Calculated properties

3C-carborundum [F-43m], C self-interstitial, 3C polytype, charge +1, spin 1/2, about D2 symmetry, nucleus: C with 1 C at 1.31 Å and 2 Si at 1.83 Å, part of the defect and with the most spin, mean of 2 alike / DD-PBE0 on HSE06 geometries / isotropic ¹³C hyperfine coupling constant 14.9 MHz / ¹³C anisotropic hyperfine parameter b (A∥ = a + 2b) 38.3 MHz / spin density integrated over the atom's Voronoi cell 0.343 electrons